Formula  Symmetry  Case  Functional  Remark  Result  measured
breakup of surface-bound CH₃CH₂CH₂C into surface-bound CH₃CH₂CHC and H fragments on (021)-oriented, Si-terminated C49 TiSi₂ (crystal axes chosen so that a < c < b)  -  -  harmonic transition-state theory on r2SCAN+rVV10//rev-vdW-DF2  the same calculation in rev-vdW-DF2 missed its lab check on barriers  base-10 logarithm of the forward reaction rate constant in s⁻¹ at 200 °C 1.8; base-10 logarithm of the forward reaction rate constant in s⁻¹ at 300 °C 3.7; base-10 logarithm of the forward reaction rate constant in s⁻¹ at 400 °C 5.0; log10 of the reverse rate constant in s⁻¹ at 300 °C, per site at unit coverages 5.2  -
gas-phase electron-impact dissociative ionization CoFCl + e⁻ → F⁺ + CoCl + 2e⁻  -  -  ωB97M-V//ωB97X-D3(BJ)  not checked against measurements  0 K thermochemical threshold energy 22.39 eV  -
ordered In₀.₇₅Al₀.₂₅As  No. 215  substitutional Si on the Al site, ordered alloy, chemical potentials referenced to the elemental phases  rev-vdW-DF2 with HSE06 band edges  not checked against measurements  midgap formation energy 0.98 eV; thermodynamically stable charge state at EF = E_VBM + Eg/2 1 e  -
α-quartz silicon(IV) oxide  -  substitutional B on the Si site paired with substitutional Mg on the Si site, charge 0, C1 symmetry, local vibrational mode: the 4th highest of 4, in a phonon gap  r2SCAN meta-GGA  its lab check passed, but had no case like this; may lie within the host's longitudinal optical band  ¹¹B→¹⁰B isotope shift of the harmonic frequency for the defect's B atom 6.0 cm⁻¹  -
tantalum(IV) carbide  No. 225  substitutional Mo on the Ta site  RPBE on r2SCAN geometries  not checked against measurements  Mo impurity formation energy, referenced to bulk Mo and bulk Ta 1.50 eV  -
F on Se's site in free-standing monolayer 1T-HfSe2  -  -  HSE06 hybrid DFT  -  equilibrium charge state at midgap 1 e; stable charge state, max. 1 e; stable charge state, min. 0.00 e  -
diamond cubic elemental silicon  -  substitutional Pd, spin-polarized, total moment 0 μB at charge state +2 and 1 μB at charge state +1  r2SCAN meta-GGA  one charge would lose its carrier to a band; this method missed its lab check  (+/2+) level relative to the valence band maximum -0.07 eV; (+/2+) level's depth below the conduction band minimum 0.84 eV  Si (Fd-3m): defect level above the valence band 0.08 eV (for Pd, double donor, substitutional)
lone F ad-atom on Mo(110)  -  -  transition-state theory on r2SCAN+rVV10  this method missed its lab check on barriers  hopping rate per path in the second easiest direction at 25 °C 6.5e+07 s⁻¹; hopping rate per path in the second easiest direction at 100 °C 6.2e+08 s⁻¹; hopping rate per path in the second easiest direction at 250 °C 8.1e+09 s⁻¹; hopping rate per path in the second easiest direction at 400 °C 3.4e+10 s⁻¹  -
Cu2O(100) with 5.6 bridging OH per nm² (a model of copper's native oxide)  -  reaction O-H* + HfCl4 → O-HfCl3* + HCl at a full inhibitor layer of acetylacetone (enol) (bound by Hacac + OH* → C5H7O2* + H2O; 2.8 per nm²), 1.43 nm² cell, gas at 10 Pa  transition-state theory on r2SCAN+rVV10  not checked against measurements; with estimated vibrations  Arrhenius activation energy at 250 °C, relative to the adsorbed state 0.60 eV; log10 A (s⁻¹), reaction from the adsorbed state, 250 °C 11.9; log10 k_fwd (k_fwd in s⁻¹, adsorbed reactant) at 250 °C 6.2; log10 of the backward rate constant (s⁻¹) at 250 °C 11.1; log10 of the reactive sticking coefficient at 250 °C -8.2  -
gaseous PtMe2(cod)  -  cod: 1,5-cyclooctadiene  PBE0-D3(BJ)  -  shortest Pt-C distance, centre to ligand 2.052 Å; d_max(Pt-C), center to ligand 2.224 Å; IAO atomic charge at the Pt centre 0.76 e; q(Pt) of the central atom from Bader analysis 0.41 e  -
amorphous HfO₂ surface bearing 6.7 OH groups per nm²  -  dimethylbis(methylcyclopentadienyl)hafnium adsorbed on a full inhibitor layer of bis(dimethylamino)dimethylsilane (bound by SiMe2(NMe2)2 + H* → SiC4H12N* + C2H7N; 1.7 per nm²), less one molecule per cell,, 1.19 nm² surface unit cell  transition-state theory on rev-vdW-DF2//r2SCAN+rVV10  not checked against measurements; one patch of a glass that a learned potential made; with estimated vibrations  Arrhenius Ea for molecular desorption at 250 °C 1.04 eV; decadic logarithm of the molecular desorption rate constant in s⁻¹ at 150 °C 5.9; decadic logarithm of the molecular desorption rate constant in s⁻¹ at 250 °C 8.3; decadic logarithm of the molecular desorption rate constant in s⁻¹ at 350 °C 9.9  -
breakdown of Al(C₂H₅)₃ already adsorbed on Al/Rh-terminated RhAl(110) into Al(C₂H₅)₂* and C₂H₅*  -  -  rev-vdW-DF2  this method missed its lab check  forward activation barrier from the adsorbed reactant 0.24 eV; Ea,app (from the gas-phase reactant) -1.50 eV  -
gas-phase dissociative electron attachment e⁻ + Hf(OtBu)4 → Hf(OtBu)3⁻ + OtBu  -  -  PBE0-D3(BJ)//ωB97X-D3(BJ)  not checked against measurements  0 K thermochemical threshold energy 4.77 eV  -
amorphous InGaZnO_x (In/Ga/Zn molar ratio 4/1/1)  -  Ga atom (bonded to 4 O; 3.31 Å from the defect) at an O vacancy holding one H (charge +1; as H on metal; the missing O was bonded to 3 In and 1 Ga; nearest metals In at 2.2 Å, In at 2.3 Å, Zn at 2.8 Å, In at 2.8 Å and Ga at 3.3 Å)  LAK on r2SCAN geometries  such values missed their lab check; a learned potential made the glass; the sign means little, as η is near 1  C_Q (e²qQ/h) of ⁷¹Ga 18.0 MHz  -
amorphous InGaZnO_x (In/Ga/Zn molar ratio 10/1/1)  -  O atom (bonded to 3 In; 2.63 Å from the defect) at an O vacancy holding one H (charge +1; as H on metal; the missing O was bonded to 4 In; nearest metals In at 2.2 Å, In at 2.2 Å, In at 2.5 Å, In at 3.1 Å and Zn at 3.4 Å)  r2SCAN meta-GGA  such values missed their lab check; a learned potential made the glass  ¹⁷O quadrupolar coupling constant C_Q 4.41 MHz; EFG asymmetry parameter η 0.30  -
gaseous IrBr(CO)2⁺  -  doublet, cation of: bromodicarbonyliridium  ωB97X-D3(BJ)  -  Hirshfeld charge of the iridium atom 0.42 e; Hirshfeld charge of the bromine atom 0.11 e; minimum Hirshfeld charge on a single CO ligand 0.23 e; maximum Hirshfeld partial charge among the CO ligands 0.24 e; Ir Hirshfeld spin population 0.69; Br Hirshfeld spin population 0.27  -
adsorbed N₂H₄ on Rh(111) with preadsorbed Cl at 4.0 atoms/nm²  -  1.01 nm² surface supercell  RPBE//rev-vdW-DF2  the same calculation in rev-vdW-DF2 missed its lab check on clean surfaces  binding energy to the surface (negative if bound) -0.59 eV; coverage-induced change in adsorption energy from the clean surface (positive if weaker) 0.01 eV  -
gaseous Ge(NH2)  -  name: amidogermanium  ωB97M-V without VV10//ωB97X-D3(BJ)  -  permanent dipole moment (PDM) 1.31 D  -
NiAl  Pm-3m  (430) surface, unreconstructed, vicinal to (110), second lowest-energy edge termination in PBEsol at midway chemical potentials, whose least coordinated atom is Ni with 8 neighbours, with 0.5 fewer Al atoms per period than the crystal and its terraces would have  LDA on rescaled PBEsol geometries  not checked against measurements  γ_surf (chemical potentials midway between the pure elements' limits) 2.3 J m⁻²  -
bare TiN(100)  -  tricarbonyl(cycloheptatriene)molybdenum adsorbed, 1.16 nm² cell  r2SCAN+rVV10  the adsorbed molecule has a nearly broken bond  change in surface dipole moment per simulation cell upon adsorption (positive when its positive end faces outward) -0.80 e Å; work function change upon adsorption 1.21 eV; ΔE_ZPE of adsorption -0.04 eV; adsorption entropy ΔS_ads at 250 °C and 1 bar, harmonic approximation -219 J/(mol K)  -
clean Ru(0001)  -  reaction [C7H5O]* + Ru(tmm)(CO)3 → [C7H5O]Ru(tmm)(CO)2* + CO (Ru(tmm)(CO)3 = tricarbonyl(trimethylenemethane)ruthenium) at a full inhibitor layer of benzaldehyde (bound by benzaldehyde → C7H5O* + ½ H2; 2.5 per nm²), less one molecule per cell,, 1.57 nm² surface unit cell  optB88-vdW//r2SCAN+rVV10  not checked against measurements  energy of the transition state with respect to the separated reactants 0.81 eV; Ea from the adsorbed state 1.68 eV; reaction energy from the separated reactants to the adsorbed products -1.04 eV; ΔE, separated reactants → separated products 0.72 eV  -
TaF₅(a) → TaF₄(a) + F(a) on the Al-terminated (110) face of Al₃Ta  -  -  RPBE//rev-vdW-DF2  -  forward activation barrier from the adsorbed reactant 0.07 eV; Ea,app (from the gas-phase reactant) -0.81 eV  -
amorphous InGaZnO_x (In/Ga/Zn molar ratio 2/2/1)  -  O atom (bonded to 2 Ga and 1 Zn; 3.12 Å from the defect) at interstitial H (charge +1; as a hydroxyl; nearest metals Ga at 2.3 Å, Ga at 2.5 Å, Ga at 2.6 Å, In at 2.7 Å and In at 3.5 Å)  HSE06 on r2SCAN geometries  such values missed their lab check; a learned potential made the glass; includes a lasting rearrangement of the glass; the sign means little, as η is near 1  ¹⁷O quadrupolar coupling constant C_Q 4.54 MHz  -
polar o-ZrO₂ with 12.5% of the cations replaced by In and 3.12% of the O sites left vacant as compensation  -  zero external stress, random alloy modelled by one Zr₂₈In₄O₆₂ SQS  GGA-PBEsol  not checked against measurements  calculated band gap (counting any defect levels) 3.3 eV  -